DFT results

Task: estimate the transition-state theory on HSE06-D3(BJ)//r2SCAN+rVV10 with a ωB97M-V cluster correction result for the etch step (*O)3Si(OCH3) + HF(g) → (*O)3SiF + CH3OH(g) (HF replacing OCH3) on OCH₃-terminated α-cristobalite SiO₂(101) at 4.9 OCH₃ nm⁻² (1.63 nm² surface cell) (remark: r2SCAN+rVV10 missed its lab check on barriers).
Answer: log10 of the rate of crossing the barrier in s⁻¹ (from the gas at 1 Torr, per free site, 25 °C) -11.7, log10 of the rate of crossing the barrier in s⁻¹ (from the gas at 1 Torr, per free site, 250 °C) -5.8, log10 of the rate of crossing the barrier in s⁻¹ (from the gas at 1 Torr, per free site, 600 °C) -2.6, log10 of the rate constant of crossing the barrier in s⁻¹ (from the adsorbed state, 25 °C) -8.3, log10 of the rate constant of crossing the barrier in s⁻¹ (from the adsorbed state, 250 °C) 0.4 and log10 of the rate constant of crossing the barrier in s⁻¹ (from the adsorbed state, 600 °C) 5.0